First-principles data

Crystal; System; Method; Remark; Ga 2p3/2 binding energy (referenced to the vacuum level of the adsorbate-free surface, calibrated to one measured line) [eV]
clean GaN(10-10); "surface Ga atom (bonded to 3 N, and to N of the adsorbate; level with the adsorbate-free surface's top heavy atom; Ga-N 1.87 to 1.96 Å, Ga-adsorbate N 2.01 Å) beside intact adsorbed Ti(NMe2)4, coverage 1.01 per nm²"; r2SCAN ΔSCF on r2SCAN+rVV10 geometries; "its lab check passed, but had no case like this; partly dissociated, with a bond stretched by over 18%; its calibration, in a metal, may not carry over"; 1121.51